{"formula": "amorphous ternary oxide containing gallium and zinc in a mole ratio of 5 to 1", "case": "O atom (bonded to 3 Ga; 2.83 Å from the defect) at interstitial H (charge +1; as a hydroxyl; nearest metals Ga at 2.3 Å, Ga at 2.4 Å, Ga at 2.6 Å, Zn at 2.6 Å and Ga at 3.1 Å)", "xc": "DFT (r2SCAN)", "remark": "such values missed their lab check; a learned potential made the glass", "¹⁷O quadrupole coupling C_Q (eQV_zz/h) [MHz]": 5.75, "EFG asymmetry parameter η": 0.10}
{"formula": "gaseous TiF4(py)", "case": "name: tetrafluoro(pyridine)titanium", "xc": "G0W0@ωB97X-D3(BJ)//ωB97X-D3(BJ)", "remark": "not checked against measurements", "ionization energy of occupied level 13, counted from the highest, degenerate levels grouped [eV]": 16.0, "ionization energy of occupied level 14, counted from the highest, degenerate levels grouped [eV]": 17.1, "ionization energy of occupied level 15, counted from the highest, degenerate levels grouped [eV]": 17.2, "ionization energy of occupied level 16, counted from the highest, degenerate levels grouped [eV]": 18.8, "ionization energy of occupied level 17, counted from the highest, degenerate levels grouped [eV]": 21.5, "ionization energy of occupied level 18, counted from the highest, degenerate levels grouped [eV]": 25.2}
{"formula": "the reaction Ti(N(CH3)2)2Cl2* + SiCl3* → Ti(N(CH3)2)2Cl* + SiCl4* on Si/Ti-terminated C54-TiSi2(131) (axes a < b < c)", "xc": "harmonic transition-state theory on rev-vdW-DF2", "remark": "this method missed its lab check on barriers; close to its periodic image, so may depend on the cell's size; only an estimate, as no saddle converged; further bonds break past the saddle", "log10(k_f/s⁻¹) at 200 °C, per site at unit coverages": -3.2, "log10(k_f/s⁻¹) at 300 °C, per site at unit coverages": -0.1, "log10(k_f/s⁻¹) at 400 °C, per site at unit coverages": 2.2, "log10 of the site-normalized backward rate constant in s⁻¹ at unit coverages, 300 °C": 13.1}
{"formula": "Si2N2O", "sg": "Cmc21", "case": "B on Si's site next to F on O's site, charge -1, spin 1/2, about C1 symmetry, nucleus: F with 1 Si at 1.69 Å, part of the defect, 1.69 Å from the atom with the most spin", "xc": "PBEsol on HSE06 geometries", "remark": "this charge is never the stable one; in a test radical the isotropic part was over 25% off the all-electron value", "isotropic part of the fluorine-19 hyperfine coupling [MHz]": 547, "¹⁹F dipolar hyperfine coupling T (A∥ = A_iso + 2T) [MHz]": 171}
{"formula": "a-SiO2 bearing 4.1 Si–CH3 groups per nm²", "case": "one impact of a neutral 25 eV Xe atom, incident normal to the surface, aimed at a point 0.1 Å from the highest Si atom, on a line 1.28 Å from H 1.7 Å above the top and 1.40 Å from C 0.8 Å above the top, slab at 0 K, depths below the host's highest atom, with negative values above it", "xc": "r2SCAN molecular dynamics", "remark": "one trajectory, not a mean; a learned potential made the glass", "projectile d_NN (t = 64.3 fs) [angstrom]": 2.02, "projectile d_NN (t = 74.8 fs) [angstrom]": 2.13, "projectile d_NN (t = 155.8 fs) [angstrom]": 2.31, "projectile d_NN (t = 236.5 fs) [angstrom]": 2.45, "projectile d_NN (t = 357.6 fs) [angstrom]": 3.35, "projectile d_NN (t = 438.6 fs) [angstrom]": 3.73}
{"formula": "interstitial Ta in amorphous Pd80Si20", "case": "largest-void insertion with ionic relaxation, mean of the per-site values", "xc": "PBEsol on r2SCAN geometries", "remark": "the same calculation in r2SCAN missed its lab check; a learned potential made the glass; other atoms move most in some hops; single hops understate the barrier to diffusion", "minimum single-hop barrier [eV]": 1.09}
{"formula": "fluorinated monoclinic HfO2(-111), with 18.3 F per nm²", "case": "surface F atom (bonded to Hf; 0.4 Å below the adsorbate-free surface's top heavy atom) beside intact adsorbed AlMe2Cl, coverage 0.76 per nm²", "xc": "r2SCAN ΔSCF on r2SCAN+rVV10 geometries", "remark": "its lab check passed, but had no case like this; the surface is metastable, as it has a lower form; a bond of the surface opens", "BE(F 1s) relative to E_vac of the surface prior to adsorption (single-line experimental calibration) [eV]": 691.12}
{"formula": "cubic boron monoarsenide", "case": "vanadium atom occupying a boron lattice site, net spin moment: 2 μB for charge 0, 3 μB for charge -1, metastable defect configuration for charge -1", "xc": "DFT (r2SCAN)", "remark": "one charge would lose its carrier to a band; such barriers missed their lab check, and real ones can be far lower", "electron capture barrier E_b (classical, CCD, initial charge state q = 0) [eV]": 0.10, "Marcus barrier for electron capture in charge state 0 [eV]": 0.09, "Marcus barrier for hole capture in charge state -1 [eV]": 2.07}